DFT results

HSE predicts that gallium monoxide (Pbca) has a calculated energy gap of 3.11 eV.
GGA-PBEsol predicts that CaYO₂ (P4/mmm) has a γ (most stable face and termination) of 0.57 J/m^2 and a work function ϕ of the energetically favoured termination of the easiest-to-form crystal face of 2.86 eV.
r²SCAN predicts that PdCdSb (F-43m) has a volume per atom of 21.9 Å^3/atom.
r²SCAN gives LiHfW₃S₈ (P6₃/mmc) a bulk elastic modulus of 50 GPa.
r²SCAN gives the (001) surface of MoIrPd (P2/m) a surface formation energy of 1.45 J/m^2.
r²SCAN gives the (310) surface of CaTaAsO₆ (Pna2₁) a VBM depth below vacuum of 7.08 eV.
GGA-PBEsol gives KY4Th3As6Te2 (R-3m) a modulus of rigidity of 38 GPa and a Young's modulus E of 95 GPa.
r²SCAN predicts that BaSnN₂ (P4/nmm) has a total magnetic moment per atom of 0.00 μB per atom.
r²SCAN gives the (223̄) surface of Cu₁₁Au₇Si₂ (Cm) a surface formation energy of 1.22 J/m^2.
HSE gives La₄Mg₃W₃O₁₈ (C2/m) a volume per atom of 13.0 Å^3/atom.
r²SCAN gives Ba₃Ir₂O₇ (I4/mmm) a formation energy of -1.97 eV atom⁻¹.
r2SCAN+rVV10 predicts that the (101) surface of tetraarsenic tetrasulfide (C2/c) has a surface formation energy of 0.18 J/m^2.
the study of doping limits (r2SCAN+rVV10, against HSE06's band edges) predicts that Ca₄P₂O (I4/mmm) has a p-type doping limit above the VBM of -0.10 eV and an upper limit of the Fermi level under n-type doping, measured down from the CBM of -0.42 eV.
r2SCAN+rVV10 gives the (101̄0) surface of (XeF₂)(TeF₆) (R3̄) (remark: perhaps lowered by a distortion) a surface formation energy of 0.07 J/m^2.
r²SCAN predicts that the (10-3) surface of Sr3Mg4ON4 (P2/m) has a VBM depth below vacuum of 2.98 eV.
GGA-PBEsol predicts that LaErPt₄ (F4̄3m) has a mass density of 16.07 g cm⁻³ and an electronic DOS g(EF) of 0.25 per eV per atom.